According to PBEsol, SrCa2O3 (space group P-3m1) has a Debye characteristic temperature from elastic data of 561.6 K.
At the PBEsol level, MgIrZn2 (space group I4/mmm) shows a Debye characteristic temperature from elastic data of 321.4 K.
At the PBEsol level, Mg8Rh2Au (space group C2/m) shows a Debye characteristic temperature from elastic data of 298.6 K.
At the PET-MAD-S 1.6 (machine-learned potential) level, Ga2BAs2Sb (space group Imm2) shows a Debye characteristic temperature from elastic data of 377.5 K.
According to HSE06, B5P2AsBi2 (space group P1) has a Debye characteristic temperature from elastic data of 553.5 K.
At the PBEsol level, Ta5NbW6 (space group Immm) shows a Debye characteristic temperature from elastic data of 278.8 K.
At the vdW-DF3-opt2 level, Ag3Al2GaS6 (space group P31m) shows a Debye characteristic temperature from elastic data of 313.3 K.
At the PBEsol level, Ba3SrSi8 (space group P-3m1) shows a Debye characteristic temperature from elastic data of 351.6 K and a maximum zone-centre vibrational frequency of the computational cell of 409.5 cm^-1.